We ran DFT (r2SCAN) on HfRhAs (hafnium rhodium arsenide) (space group Pnma, no. 62) and found that its electric field gradient Vzz at As is 5.25 ×10²¹ V/m², its EFG asymmetry parameter η at the As site is 0.01, its As quadrupolar coupling magnitude is 39.5 MHz and its maximum arsenic nuclear quadrupole resonance (NQR) frequency is 19.7 MHz.
We ran DFT (r2SCAN) on MgRh4Zn2Si (magnesium rhodium zinc silicide) (space group P4/mmm, no. 123) and found that its electric field gradient Vzz at Si is 0.23 ×10²¹ V/m² and its EFG asymmetry parameter η at the Si site is 0.00.
When Ta4Co4Si7 (tantalum cobalt silicide) (space group I4/mmm, no. 139) is calculated with DFT (r2SCAN), the electric field gradient Vzz at Co is -1.10 ×10²¹ V/m², the EFG asymmetry parameter η at the Co site is 0.60, the Co quadrupolar coupling magnitude is 11.1 MHz and the maximum cobalt nuclear quadrupole resonance (NQR) frequency is 2.30 MHz.
We ran DFT (r2SCAN) on LaCe2Cu4Si4 (lanthanum cerium copper silicide) (space group Immm, no. 71) and found that its electric field gradient Vzz at La is 4.59 ×10²¹ V/m², its EFG asymmetry parameter η at the La site is 0.41, its La quadrupolar coupling magnitude is 22.9 MHz and its maximum lanthanum nuclear quadrupole resonance (NQR) frequency is 4.81 MHz.
We ran DFT (r2SCAN) on intermetallic Ca5Ag (space group Pnma, no. 62) and found that its electric field gradient Vzz at Ag is -4.35 ×10²¹ V/m² and its EFG asymmetry parameter η at the Ag site is 0.89.
We ran DFT (r2SCAN) on Ag6MnGeS8 (space group F-43m, no. 216) and found that its electric field gradient Vzz at Ag is 5.46 ×10²¹ V/m², its EFG asymmetry parameter η at the Ag site is 0.27, its electric field gradient Vzz at Mn is 0.00 ×10²¹ V/m² and its electric field gradient Vzz at Ge is 0.00 ×10²¹ V/m².
When Cs2AgAl3F12 (cesium silver aluminum fluoride) (space group R-3m, no. 166) is calculated with DFT (r2SCAN), the electric field gradient Vzz at Cs is -3.29 ×10²¹ V/m², the EFG asymmetry parameter η at the Cs site is 0.00, the Cs quadrupolar coupling magnitude is 0.273 MHz, the maximum cesium nuclear quadrupole resonance (NQR) frequency is 0.059 MHz, the electric field gradient Vzz at Ag is 1.75 ×10²¹ V/m² and the EFG asymmetry parameter η at the Ag site is 0.00.
We ran DFT (r2SCAN) on Ba2PbAmO6 (barium lead americium oxide) (space group P-1, no. 2) and found that its electric field gradient Vzz at Ba is -8.42 ×10²¹ V/m², its EFG asymmetry parameter η at the Ba site is 0.02, its Ba quadrupolar coupling magnitude is 48.1 MHz, its maximum barium nuclear quadrupole resonance (NQR) frequency is 24.0 MHz, its electric field gradient Vzz at Pb is -12.7 ×10²¹ V/m² and its EFG asymmetry parameter η at the Pb site is 0.02.